Formula & Case & Method & Remark & Mean Cl-Ga ICOHP for added Cl bonded to 1 Ga [eV] & Mean ICOBI per Cl–Ga bond, added Cl with 1 Ga neighbors \\
\hline
initially unpassivated In₀.₅Ga₀.₅As(110) with chlorine adsorbed to an areal density of 8.2 atoms/nm² & 1.46 nm² cell & r²SCAN+rVV10 & a rebuilt layer, which a real surface needn't reach; from a provisional projection; the alloy is an ordered stand-in & -6.60 & 0.89 \\